DFT results

* FeGe2 (I4/mcm), +4.5% shear strain between [110] and [001]: PBEsol+DMFT largest screened d-shell local moment in the paramagnetic phase 0.815 μB, instantaneous d-shell moment (maximum over sites) 1.833 μB, quasiparticle mass enhancement 2.299
* S6 Sn2 Ti1 (R-3): PBEsol+DMFT largest screened d-shell local moment in the paramagnetic phase 0.000 μB, instantaneous d-shell moment (maximum over sites) 1.384 μB